First-principles data

[r²SCAN] 3R delafossite CuO2Y: volume = 15 Å³/atom
[G0W0 from r2SCAN, with spin-orbit coupling where it matters, averaged at 300 K, over all directions] GeO8Zr3 (space group I-42m, No. 121): mean hole mass by G0W0 = 2.67 mₑ